Simulation summary

compound	symmetry	case	functional	γ_surf [J m-2]
(001) Ca₄ZnO₅ surface	I4, tetragonal	-	DFT-r2SCAN	0.8
(101̄1) K₃I₂Br surface	P3̄m1, trigonal	-	DFT-r2SCAN	0.2
(110) La₃Ge surface	P4₂/n, tetragonal	-	DFT-PBEsol	0.9
clausthalite (lead monoselenide)	-	(311) face	r2SCAN+rVV10	0.5
(116) LaTh₂Si₆ surface	I4₁/amd, tetragonal	-	DFT-r2SCAN	0.8
α-ZnP2O6	C2/c	(10-1) surface	r2SCAN+rVV10	0.8
(112̄0) K₂LiRuH₆ surface	P3̄m1, trigonal	-	DFT-r2SCAN	0.3
(151) Hf₂Ni₃Al₅ surface	Cmc2₁, orthorhombic	non-spin-polarized	DFT-r2SCAN	2.1
(001) ordered PbZr₀.₅Ti₀.₅O₃ surface	P4mm, tetragonal	-	DFT-r2SCAN	0.7
(110) Fe₂Co surface	I4/mmm, tetragonal	-	DFT-r2SCAN	2.7
MnFe2Ga3	Cmmm	(131) surface	DFT-r2SCAN	1.2
(310) A15 Ti₃Au surface	-	-	DFT-PBEsol	2.4
(101) Si₂BP surface	I4̄2d, tetragonal	-	r2SCAN+rVV10	2.0
(110) NaCaYCdF₈ surface	I4̄m2, tetragonal	-	DFT-r2SCAN	0.6
(100) C15 SrRh₂ surface	-	-	DFT-r2SCAN	1.3
(101̄0) thallium pyrovanadate surface	P3̄m1, trigonal	-	DFT-r2SCAN	0.3
(112) CuAu-I ordered In₀.₅Ga₀.₅As surface	P4̄m2, tetragonal	-	r2SCAN+rVV10	0.7
(211) GdCoAl₄ surface	Pmma, orthorhombic	-	DFT-r2SCAN	1.5
(210) ordered CdTe₀.₈Se₀.₂ surface	I4̄, tetragonal	-	r2SCAN+rVV10	0.4
(100) Pd₂Au₅ surface	C2/c, monoclinic	-	DFT-r2SCAN	1.3
ThMo2Si2C	P4/mmm	(100) surface	DFT-r2SCAN	2.1
(111) C₁₁H₁₅BF₂ surface	P1̄, triclinic	-	r2SCAN+rVV10	0.1
(101) Zn₅In₂Te₈ surface	P2, monoclinic	-	r2SCAN+rVV10	0.5
(010) MnFe₄Ga surface	P1̄, triclinic	-	DFT-r2SCAN	2.0